Simulation summary

compound & space group & case & functional & remark & donor ionisation energy EC − ED calculated with HSE06 [eV] & depth of the deepest CTL from the closest band edge (HSE06 hybrid functional) [eV] \\
\hline
Al2BiSb & #122 & selenium on the bismuth site (SeBi) & a hydrogen-like model (on r²SCAN's band mass) & a hydrogen-like estimate & 0.01 & 0.01 \\